With r2SCAN+rVV10, we obtain for tetragonal barium manganese phosphide (BaMnP) in P4/nmm a relaxation strain of the exfoliated layer of -0.7 %, a layer-to-layer distance in the crystal of 10.00 Å and a shortest interlayer contact distance d_min of 4.94 Å.
With r2SCAN+rVV10, we obtain for trigonal Ga2Ca2O2Se3 in P-3m1 a relaxation strain of the exfoliated layer of 0.0 %, a layer-to-layer distance in the crystal of 14.81 Å and a shortest interlayer contact distance d_min of 3.98 Å.
Calculations on tetragonal TiGeTe in P4/nmm with r2SCAN+rVV10 yield a relaxation strain of the exfoliated layer of -0.5 %, a layer-to-layer distance in the crystal of 9.43 Å and a shortest interlayer contact distance d_min of 3.88 Å.
Calculations on hexagonal Rh2SbTe2 in P6_3/mmc with r2SCAN+rVV10 yield a relaxation strain of the exfoliated layer of -1.1 %, a layer-to-layer distance in the crystal of 8.21 Å and a shortest interlayer contact distance d_min of 3.51 Å.
With r2SCAN+rVV10, we obtain for trigonal Ti2CF2 in P-3m1 a relaxation strain of the exfoliated layer of -0.2 %, a layer-to-layer distance in the crystal of 6.94 Å and a shortest interlayer contact distance d_min of 2.83 Å.
Calculations on hexagonal BaZn intermetallic in P6_3/mmc with r2SCAN+rVV10 yield a relaxation strain of the exfoliated layer of 0.2 %, a layer-to-layer distance in the crystal of 8.31 Å and a shortest interlayer contact distance d_min of 4.95 Å.
With r2SCAN+rVV10, we obtain for SrZn in R-3m a relaxation strain of the exfoliated layer of 0.3 %, a layer-to-layer distance in the crystal of 7.80 Å and a shortest interlayer contact distance d_min of 4.53 Å.
Calculations on tetragonal barium iridium boride (BaIrB) in P4/nmm with r2SCAN+rVV10 yield a relaxation strain of the exfoliated layer of -0.2 %, a layer-to-layer distance in the crystal of 9.63 Å and a shortest interlayer contact distance d_min of 4.97 Å.
Calculations on trigonal PdTeS in P3m1 with r2SCAN+rVV10 yield a relaxation strain of the exfoliated layer of -2.0 %, a layer-to-layer distance in the crystal of 4.84 Å and a shortest interlayer contact distance d_min of 3.12 Å.
Calculations on trigonal PtBi2 (platinum dibismuthide) in P31m with r2SCAN+rVV10 yield a relaxation strain of the exfoliated layer of -1.1 %, a layer-to-layer distance in the crystal of 6.21 Å and a shortest interlayer contact distance d_min of 3.52 Å.
Calculations on rhombohedral Sr2RhGa intermetallic in R3m with r2SCAN+rVV10 yield a relaxation strain of the exfoliated layer of 1.5 %, a layer-to-layer distance in the crystal of 8.16 Å and a shortest interlayer contact distance d_min of 4.66 Å.
With r2SCAN+rVV10, we obtain for Ca(OH)2 in P-3m1 a relaxation strain of the exfoliated layer of 0.3 %, a layer-to-layer distance in the crystal of 4.76 Å and a shortest interlayer contact distance d_min of 2.13 Å.
With r2SCAN+rVV10, we obtain for rhombohedral zinc nickel telluride (ZnNiTe) in R3m a relaxation strain of the exfoliated layer of 0.0 %, a layer-to-layer distance in the crystal of 8.16 Å and a shortest interlayer contact distance d_min of 3.92 Å.
With r2SCAN+rVV10, we obtain for trigonal ErHoGeBr2 in P3m1 a relaxation strain of the exfoliated layer of 0.0 %, a layer-to-layer distance in the crystal of 9.74 Å and a shortest interlayer contact distance d_min of 3.92 Å.
Calculations on Ni5SiSe2 in I4/mmm with r2SCAN+rVV10 yield a relaxation strain of the exfoliated layer of 0.0 %, a layer-to-layer distance in the crystal of 8.91 Å and a shortest interlayer contact distance d_min of 3.59 Å.
With r2SCAN+rVV10, we obtain for Cu2Te3 in R-3m a relaxation strain of the exfoliated layer of -3.8 %, a layer-to-layer distance in the crystal of 8.29 Å and a shortest interlayer contact distance d_min of 3.32 Å.
With r2SCAN+U+rVV10, we obtain for trigonal Mo3SeCl7 in P3m1 a relaxation strain of the exfoliated layer of 0.0 %, a layer-to-layer distance in the crystal of 5.86 Å and a shortest interlayer contact distance d_min of 3.59 Å.
With r2SCAN+rVV10, we obtain for tetragonal potassium ruthenium osmium phosphide (K2RuOsP2) in P-4m2 a relaxation strain of the exfoliated layer of 0.0 %, a layer-to-layer distance in the crystal of 10.10 Å and a shortest interlayer contact distance d_min of 5.20 Å.
Calculations on tetragonal barium calcium nickel silicide (BaCaNi2Si2) in P4mm with r2SCAN+rVV10 yield a relaxation strain of the exfoliated layer of -0.2 %, a layer-to-layer distance in the crystal of 8.56 Å and a shortest interlayer contact distance d_min of 4.42 Å.
Calculations on monoclinic tantalum molybdenum telluride (TaMoTe4) in Pm with r2SCAN+rVV10 yield a relaxation strain of the exfoliated layer of -0.8 %, a layer-to-layer distance in the crystal of 6.87 Å and a shortest interlayer contact distance d_min of 3.88 Å.
Calculations on trigonal BSeF in P3m1 with r2SCAN+rVV10 yield a relaxation strain of the exfoliated layer of 0.3 %, a layer-to-layer distance in the crystal of 5.10 Å and a shortest interlayer contact distance d_min of 3.41 Å.
With r2SCAN+rVV10, we obtain for rhombohedral bismuth nickel telluride (BiNi2Te2) in R-3m a relaxation strain of the exfoliated layer of -1.1 %, a layer-to-layer distance in the crystal of 8.49 Å and a shortest interlayer contact distance d_min of 3.63 Å.